DFT results

formula, symmetry, theory, formation energy from the elements [eV per atom]
monoclinic AlGaIn₃PAs₄, "Cm, no. 8", PET-OMat-S (machine-learned potential), -0.3
monoclinic Ga₅InP₃SbAs₂, "Pm, no. 6", PW91, -0.3
rhombohedral NbTiCN, "R3m, no. 160", PET-MAD-S 1.6 (machine-learned potential), -1.3
hexagonal Ti₆BGaSi, "P6̄, no. 174", r²SCAN, -0.6